Computed values

With r²SCAN with independent particles and HSE06's gap, at 1030 nm, we obtain for Lu2O3 (R-3c) (gap: HSE06, wavelength: 1030, thickness: 500) an index of refraction at λ = 1030 nm (if hν is below the direct bandgap) of 1.96 and a double refraction at 1030 nm (if that is longer than the direct-gap wavelength) of 0.045.